DFT results

The reaction SiCl2(g) + H* → SiHCl2* (insertion in a surface bond) at a surface Si atom on H-covered Si(001)-2×1 (2.36 nm² cell) was studied in transition-state theory on ωB97M-V//r2SCAN+rVV10 (remark: not checked against measurements), where its log10(rate/s⁻¹) per free site from the gas at 1 Torr, 400 °C equals -1.0, its log10(rate/s⁻¹) per free site from the gas at 1 Torr, 600 °C equals -0.4, its log10(rate/s⁻¹) per free site from the gas at 1 Torr, 800 °C equals 0.0, its log10(rate/s⁻¹) per free site from the gas at 1 Torr, 1000 °C equals 0.4, its lg(k/s⁻¹), adsorbed state → TS, at 400 °C equals 6.4 and its lg(k/s⁻¹), adsorbed state → TS, at 600 °C equals 7.8.
MoO2Cl2 adsorbed on a full inhibitor layer of aniline (bound by aniline → aniline*; 1.8 per nm²), less one molecule per cell, on Pt(111) (clean surface) (slab cell with a surface area of 1.67 nm²) was studied in rev-vdW-DF2//r2SCAN+rVV10 (remark: not checked against measurements), where its adsorption energy for molecular (undissociated) adsorption, negative if favourable equals -1.63 eV.
Interstitial N in WO3 (P21/c) (in the growth that favours it most, with chemical potentials relative to the elements of -1.03 eV for N) was studied in r2SCAN with HSE06 band edges (remark: a lower state may be missing; not checked against measurements), where its defect formation energy at the valence band maximum (q = +3) equals -2.12 eV, its defect formation energy at the valence band maximum (q = +2) equals 0.44 eV, its defect formation energy at the valence band maximum (q = +1) equals 2.11 eV, its defect formation energy at the valence band maximum (q = 0) equals 4.55 eV, its defect formation energy at the valence band maximum (q = -1) equals 7.73 eV and its defect formation enthalpy with the Fermi energy at midgap equals 2.53 eV.
Within HSE06+rVV10 on r2SCAN+rVV10 geometries, one Au atom on defect-free freestanding single-layer GaS (remark: not checked against measurements) is found to have an E_b for penetration through the sheet, from the most stable site of 1.59 eV.
Within PBEsol ΔSCF on r2SCAN+rVV10 geometries, a C atom (in C5H5; bonded to H and 2 C, and to Ir of the surface; C-C 1.43 to 1.49 Å, C-surface Ir 2.18 Å; one of 4 alike) of the adsorbed product of the step RuCp2 → Ru(C5H5)* + C5H5* on bare Ir(111) (coverage 0.98 per nm²) (remark: not checked against measurements; the product may have lower forms) is found to have an E_B(C 1s) + Φ(adsorbate-free surface) − E_B(C 1s, C bonded to H, 2 C and Ru in RuCp2 gas) of -0.15 eV.
an isolated system of one neutral boron atom and one neutral aluminum atom (lowest state found, impact parameter b = 0, vs. E_cm) was studied in scalar-relativistic r2SCAN (remark: not checked against measurements), where its closest-approach distance at 1000 eV equals 0.2587 angstrom and its closest-approach distance at 3000 eV equals 0.1388 angstrom.
An O atom (neighbours Ga at 1.84 Å (which has 4 O), Ga at 1.90 Å (5 O), In at 2.13 Å (4 O); 3.03 Å from the defect) at interstitial H (charge -1; as H on metal; nearest metals In at 1.7 Å, Zn at 3.0 Å, Ga at 3.2 Å, Zn at 3.4 Å and Zn at 3.5 Å) in amorphous InGaZnO4 (cooled at 270 K/ps) was studied in DFT (r2SCAN) (remark: not checked against measurements; a learned potential made the glass; usually not the lowest form at this charge; without the cell's charged background, about 0.2 eV higher per unit of positive charge; with the core hole its sign may differ), where its ΔE_B(O 1s, initial state) with respect to the pristine-film O average equals -0.58 eV and its initial-state O 1s core-level binding energy shift relative to the same atom in the defect-free structure equals -0.54 eV.
The reaction ZrCl2* + F* + HCl(g) → ZrCl3* + HF(g) at a top Zr atom (originally bonded to 6 F) on β-ZrF4 (-111) surface (A = 1.80 nm² per surface cell) was studied in HSE06-D3(BJ)//r2SCAN+rVV10 (remark: not checked against measurements; a state may be metastable), where its reaction energy of ligand uptake equals 0.35 eV.
Within ωB97M-V//ωB97X-D3(BJ), the reaction ZnClBr⁺(g) → ZnCl⁺(g) + Br(g) (remark: not checked against measurements) is found to have a dissociation energy at 0 K of 1.79 eV.
Within TASK on r2SCAN geometries, GaAs (F-43m) with Ge on 3.7% of the As sites (8.1×10²⁰ cm⁻³) (periodic array of neutral dopants, at the undoped r2SCAN lattice, no spin-orbit coupling) (remark: the same calculation in HSE06 missed its lab check) is found to have a computed ΔE_g on doping (host-like band edges) of -0.100 eV.
aqueous [Cr(C2H3N3)(OH)(H2O)4]²⁺ (octahedral, quartet, ligand bound by 1 ring N, protonated at ring N; ligand, in any protonation state: 1,2,4-triazole) was studied in ωB97M-V/SMD//B3LYP-D4 with no outer waters, where its intrinsic atomic orbital (IAO) charge of the Cr atom equals 1.53 e, its intrinsic atomic orbital charge on the 1,2,4-triazole ligand equals 0.32 e, its mean q_IAO per H₂O ligand equals 0.17 e, its intrinsic atomic orbital (IAO) charge of the hydroxo ligand equals -0.54 e, its most positive H atomic charge (IAO) equals 0.447 e and its spin population on Cr equals 2.91.
H in place of O at the 180° domain wall on (21-30) in wurtzite ZnO (an IDB* with a kink every 2½ cells, whose step moves those kinks, charge +1, one defect per 89 Å² of wall) was studied in PBEsol on r2SCAN+rVV10 geometries (remark: not checked against measurements; uncorrected for its images' field, which can attract the wall), where its energy barrier for the DW to step through the point defect, easy direction of motion equals 0.252 eV, its ΔE‡ of the domain-wall step through the defect, harder direction equals 0.252 eV, its ΔE_barrier for the DW to pass the defect, overall, easier direction equals 0.724 eV and its overall energy barrier for the domain wall to pass the defect, harder direction equals 0.732 eV.
Within PBE0-D3(BJ)//ωB97X-D3(BJ), the gas-phase dissociative electron attachment e⁻ + InMe2(nBu) → InMe2⁻ + nBu (remark: not checked against measurements) is found to have a 0 K thermochemical threshold energy of 1.26 eV.
Within DD-r2SCAN, mercury on the zirconium site in monoclinic zirconia (μ_tot(q = +1) = 1 μB, μ_tot(q = 0) = 0 μB, q = +1 in a metastable atomic configuration) (remark: the host also self-traps holes; from an extrapolated curve; such barriers missed their lab check, and real ones can be far lower) is found to have a hole capture barrier E_b (classical, CCD, initial charge state q = 0) of 0.05 eV.
Within HSE06-D3(BJ)//r2SCAN+rVV10, the reaction N-H* + MoOF4 → N-MoOF3* + HF at a full inhibitor layer of acetic acid (bound by AcOH + NH2* → C2H3O2* + NH3; 4.3 per nm²), less one molecule per cell, on amorphous Si3N4 surface with 4.3 NH2 nm⁻² and 4.3 NH nm⁻² (slab cell with a surface area of 1.16 nm²) (remark: not checked against measurements; its edge-sharing tetrahedra may be unusually reactive; one patch of a glass that a learned potential made; the slab has a lower form) is found to have an energy of the transition state with respect to the separated reactants of -0.10 eV, a ΔE‡ (from the adsorbed state) of 1.09 eV, an increase in TS energy caused by the inhibitor, relative to the uninhibited surface, each at its best site of 0.75 eV, an energy of the adsorbed products relative to the separated reactants of -0.90 eV and a ΔE, separated reactants → separated products of -0.37 eV.
The reaction [C6H13S]* + Hf(NMe2)4 → NMe2* + [C6H13S]Hf(NMe2)3 (Hf(NMe2)4 = tetrakis(dimethylamido)hafnium) at a full inhibitor layer of hexanethiol (bound by HexSH → C6H13S* + ½ H2; 6.1 per nm²) on Cu(111) (clean surface) (1.48 nm² surface unit cell, gas-phase pressure of 10 Pa) was studied in transition-state theory on r2SCAN+rVV10 (remark: not checked against measurements; a surface atom is drawn up, over an unknown barrier; an inhibitor lifts off the surface, over an unknown barrier; from a constrained structure, not a true saddle; the final products' energy is unknown; with estimated vibrations), where its log10 of net reaction events per site per second at 150 °C, disregarding competing reactions equals -47.9, its log10 of net reaction events per site per second at 250 °C, disregarding competing reactions equals -39.8 and its log10 of net reaction events per site per second at 350 °C, disregarding competing reactions equals -34.2.